[r²SCAN] SrCrCuAs2 (I-4m2): states at the Fermi level per eV per atom of its element (Sr 4d) = 0.22, states at the Fermi level per eV per atom of its element (Cr 3d) = 0.72, states at the Fermi level per eV per atom of its element (Cu 3d) = 0.14, states at the Fermi level per eV per atom of its element (As 4s) = 0.026, states at the Fermi level per eV per atom of its element (As 4p) = 0.33
[r²SCAN] ZrIn5 (P4/mmm): states at the Fermi level per eV per atom of its element (Zr 4d) = 0.94, states at the Fermi level per eV per atom of its element (In 5s) = 0.11, states at the Fermi level per eV per atom of its element (In 5p) = 0.27
[r²SCAN] InIrCoTi (F-43m): states at the Fermi level per eV per atom of its element (Ti 3d) = 0.50, states at the Fermi level per eV per atom of its element (Co 3d) = 0.27, states at the Fermi level per eV per atom of its element (Ir 5d) = 0.26, states at the Fermi level per eV per atom of its element (In 5s) = 0.020, states at the Fermi level per eV per atom of its element (In 5p) = 0.19
[r²SCAN] RuMgSi (P4/nmm): states at the Fermi level per eV per atom of its element (Ru 4d) = 0.68, states at the Fermi level per eV per atom of its element (Si 3p) = 0.31
[r²SCAN] In3PdSc12 (P4/mmm): states at the Fermi level per eV per atom of its element (Sc 3d) = 0.88, states at the Fermi level per eV per atom of its element (Pd 4d) = 0.23, states at the Fermi level per eV per atom of its element (In 5s) = 0.006, states at the Fermi level per eV per atom of its element (In 5p) = 0.24
[r²SCAN] RuPtSr2O6 (C2/m): states at the Fermi level per eV per atom of its element (Sr 4d) = 0.012, states at the Fermi level per eV per atom of its element (Pt 5d) = 0.27, states at the Fermi level per eV per atom of its element (Ru 4d) = 0.77, states at the Fermi level per eV per atom of its element (O 2p) = 0.078
[r²SCAN] ZnCu2Mg (Fm-3m): states at the Fermi level per eV per atom of its element (Cu 3d) = 0.062, states at the Fermi level per eV per atom of its element (Zn 3d) = 0.006
[r²SCAN] Pt2IrLa3 (C2/m): states at the Fermi level per eV per atom of its element (La 5d) = 0.67, states at the Fermi level per eV per atom of its element (La 4f) = 0.060, states at the Fermi level per eV per atom of its element (Ir 5d) = 0.14, states at the Fermi level per eV per atom of its element (Pt 5d) = 0.079